First-principles data

Ge1 Si5 Sn2 (space group P1, No. 1); DFT (PBEsol); density 3.960 g/cm³; mean distance to the nearest neighbour 2.414 Å; lattice constant a 7.024 Å; lattice constant b 8.111 Å; lattice constant c 8.112 Å; mean distance from Sn to its 4 nearest neighbours 2.584 Å
Ir2NbVO8 (space group Pmmm), Cl substituting for O (next to 1 Ir and 2 Nb), 1 in 16; DFT (PBEsol); substitution energy 3.7 eV